Calculated properties

tetragonal NiY$_{5}$Se$_{4}$ [#87] by PBEsol+DMFT => largest persistent d-electron local moment in the paramagnet 0.033 μ_B, maximum equal-time d-shell moment 1.026 μ_B, mass enhancement m*/m 1.020
orthorhombic NbGeO$_{4}$ [#65], -2% (001) biaxial strain by PBEsol+DMFT => largest persistent d-electron local moment in the paramagnet 0.172 μ_B, maximum equal-time d-shell moment 1.435 μ_B, mass enhancement m*/m 1.169
orthorhombic Cu$_{2}$BaO$_{3}$ [#65] by PBEsol+DMFT => largest persistent d-electron local moment in the paramagnet 0.785 μ_B, maximum equal-time d-shell moment 0.918 μ_B
FePt3Cd2 [P4/mmm] by PBEsol+DMFT => largest persistent d-electron local moment in the paramagnet 2.859 μ_B, maximum equal-time d-shell moment 3.004 μ_B
monoclinic Zr$_{2}$V$_{2}$Se$_{7}$Te [#6] by PBEsol+DMFT => largest persistent d-electron local moment in the paramagnet 1.306 μ_B, maximum equal-time d-shell moment 2.108 μ_B, mass enhancement m*/m 2.039
hexagonal AlPtV [#194], using the MnPtAl cell parameters by PBEsol+DMFT => largest persistent d-electron local moment in the paramagnet 1.804 μ_B, maximum equal-time d-shell moment 2.504 μ_B
monoclinic CoCaS$_{2}$O$_{8}$ [#12], ε_[100] = -0.5%, uniaxial by PBEsol+DMFT => largest persistent d-electron local moment in the paramagnet 2.885 μ_B, maximum equal-time d-shell moment 2.905 μ_B
trigonal Cr$_{5}$Si [#164], using the Fe$_{5}$Si cell parameters by PBEsol+DMFT => largest persistent d-electron local moment in the paramagnet 0.433 μ_B, maximum equal-time d-shell moment 2.029 μ_B, mass enhancement m*/m 1.381
rhombohedral Ti$_{3}$HfC$_{3}$Si [#160], ε_[0001] = +1%, uniaxial by PBEsol+DMFT => largest persistent d-electron local moment in the paramagnet 0.073 μ_B, maximum equal-time d-shell moment 1.532 μ_B, mass enhancement m*/m 1.081
MnB [Cmcm], -0.8% biaxial strain in the (010) plane by PBEsol+DMFT => largest persistent d-electron local moment in the paramagnet 1.035 μ_B, maximum equal-time d-shell moment 2.127 μ_B, mass enhancement m*/m 2.528
tetragonal AlPt$_{5}$Ti$_{4}$ [#123], using the Ti$_{4}$Ru$_{5}$Al cell parameters by PBEsol+DMFT => largest persistent d-electron local moment in the paramagnet 0.204 μ_B, maximum equal-time d-shell moment 1.615 μ_B, mass enhancement m*/m 1.157
CaTiIrAl [F-43m] by PBEsol+DMFT => largest persistent d-electron local moment in the paramagnet 0.074 μ_B, maximum equal-time d-shell moment 1.660 μ_B
Sr2HfNiO6 [P4/mmm], ε_biax = -0.75% in the (110) plane by PBEsol+DMFT => largest persistent d-electron local moment in the paramagnet 0.207 μ_B, maximum equal-time d-shell moment 1.232 μ_B, mass enhancement m*/m 1.166
monoclinic C$_{14}$H$_{24}$N$_{2}$NiO$_{15}$P$_{4}$ [#15], P = 1 GPa by PBEsol+DMFT => largest persistent d-electron local moment in the paramagnet 1.850 μ_B, maximum equal-time d-shell moment 1.893 μ_B
B1 NbC, +0.8% (110) biaxial strain by PBEsol+DMFT => largest persistent d-electron local moment in the paramagnet 0.000 μ_B, maximum equal-time d-shell moment 1.654 μ_B, mass enhancement m*/m 1.057
trigonal VTiHfTe$_{6}$ [#156] by PBEsol+DMFT => largest persistent d-electron local moment in the paramagnet 1.555 μ_B, maximum equal-time d-shell moment 2.326 μ_B, mass enhancement m*/m 2.295
MgCdCoAs2O8 [P1], -0.8% biaxial strain in the (001) plane by PBEsol+DMFT => largest persistent d-electron local moment in the paramagnet 2.884 μ_B, maximum equal-time d-shell moment 2.908 μ_B
Ca3Mn2CoRu3As6 [F222] by PBEsol+DMFT => largest persistent d-electron local moment in the paramagnet 1.944 μ_B, maximum equal-time d-shell moment 2.622 μ_B, mass enhancement m*/m 3.118
tetragonal RuCaO$_{4}$ [#141] by PBEsol+DMFT => largest persistent d-electron local moment in the paramagnet 1.258 μ_B, maximum equal-time d-shell moment 1.947 μ_B
NbWS4 [R3m] by PBEsol+DMFT => largest persistent d-electron local moment in the paramagnet 0.209 μ_B, maximum equal-time d-shell moment 1.688 μ_B, mass enhancement m*/m 1.130
orthorhombic Co$_{2}$FeTi$_{2}$ [#71], ε_[001] = -1%, uniaxial by PBEsol+DMFT => largest persistent d-electron local moment in the paramagnet 1.043 μ_B, maximum equal-time d-shell moment 2.010 μ_B, mass enhancement m*/m 1.887
tetragonal Ag$_{7}$Co [#139] by PBEsol+DMFT => largest persistent d-electron local moment in the paramagnet 1.886 μ_B, maximum equal-time d-shell moment 1.960 μ_B
cubic CoPTe [#198] by PBEsol+DMFT => largest persistent d-electron local moment in the paramagnet 0.000 μ_B, maximum equal-time d-shell moment 1.329 μ_B
LaMn2Sn2 [I4/mmm] by PBEsol+DMFT => largest persistent d-electron local moment in the paramagnet 3.403 μ_B, maximum equal-time d-shell moment 3.572 μ_B